First-principles data

TiNi₉Zn₂ [P4/mmm], neutral vacant nickel site (site 2 of 4), 48-atom cell, from the pure elements
functional: DFT-r2SCAN
formation energy: 1.50 eV

Ti₂AlC [R-3m], neutral nitrogen interstitial, 28-atom cell, from the pure elements
functional: DFT-HSE06
remark: doubtful: it includes the strain energy of another functional's geometry
formation energy: -0.90 eV

In₂S₂Se, neutral vacant sulfur site in a sheet, 35-atom cell, from the pure elements
functional: DFT-r2SCAN
formation energy: 2.14 eV

MgZrPdZn [F-43m], neutral vacant magnesium site, 32-atom cell, from the pure elements
functional: DFT-PBEsol
formation energy: 2.55 eV

LaAlTa2O8 [Cm], neutral Al vacancy, 48-atom cell, from the pure elements
functional: DFT-HSE06
formation energy: 9.59 eV

InGa₂AlSb₄ [I-4], neutral vacant indium site, 32-atom cell, from the pure elements
functional: DFT-r2SCAN
formation energy: 2.75 eV

Na₂LiRhCl₆ [R3], neutral rhodium self-interstitial, 30-atom cell, from the pure elements
functional: PET-OMat-S (machine-learned potential)
formation energy: 2.75 eV

ScRu2P2 [I4/mmm], neutral Ru vacancy, 25-atom cell, from the pure elements
functional: DFT-PBEsol
formation energy: 1.66 eV

Ti₅MoC₄Si₂ [P3m1], neutral vacant silicon site (next to 6 Ti), 48-atom cell, from the pure elements
functional: r2SCAN+SOC
remark: doubtful: it includes the strain energy of another functional's geometry
formation energy: 2.12 eV

Cd8S3Se5 [P3m1], neutral Cd vacancy (site 5 of 8), 48-atom cell, from the pure elements
functional: DFT (LDA)
remark: doubtful: it includes the strain energy of another functional's geometry
formation energy: 3.67 eV

YScN₂ [R-3m], neutral vacant yttrium site, 28-atom cell, from the pure elements
functional: DFT (LDA)
remark: doubtful: it includes the strain energy of another functional's geometry
formation energy: 9.22 eV

TiTa₂VSi₈ [C2], neutral vacant silicon site (next to 2 Si, 4 Ta and 2 V), 36-atom cell, from the pure elements
functional: DFT-HSE06
remark: doubtful: it includes the strain energy of another functional's geometry
formation energy: -0.90 eV

In₅Ga₃P₆As₂ [Pm], neutral vacant phosphorus site (site 1 of 6), 32-atom cell, from the pure elements
functional: MACE-MPA-0 (machine-learned potential)
formation energy: 1.66 eV

CdAs₂ [Pna2₁], neutral vacant cadmium site, 24-atom cell, Cd-rich
functional: DFT-r2SCAN
formation energy: 2.44 eV

Ta₂Nb₂As₅P₃ [Cm], neutral arsenic-on-tantalum antisite (next to 4 As, 1 Nb, 4 P and 2 Ta), 36-atom cell, from the pure elements
functional: DFT-HSE06
formation energy: 4.92 eV

Pt2PdGe [Fmmm], neutral Pt vacancy (13-fold site), 32-atom cell, from the pure elements
functional: DFT-r2SCAN
formation energy: 0.75 eV